Simulation summary

Calculations on Br substituting for S in a sheet of Ta4SeS (1 in 4) with PET-OMat-S (machine-learned potential) yield a substitutional energy of 1.1 eV.
With r2SCAN meta-GGA, we obtain for CoCrSi2 (P21) a calculated bandgap of 0.0 eV.